Simulation summary

amorphous HfO2 with 6.7 F per nm², Cl atom (bonded to Zr, and to 2 Hf of the surface) of intact adsorbed ZrCl4, coverage 0.84 per nm² / r2SCAN ΔSCF on r2SCAN+rVV10 geometries (remark: its lab check passed, but had no case like this; one small patch, and a learned potential made the glass; the surface is metastable, as it has a lower form; a bond of the surface opens) / core-level Cl 2p3/2 binding energy (from the vacuum level of the adsorbate-free surface, calibrated to one measured line): 205.01 eV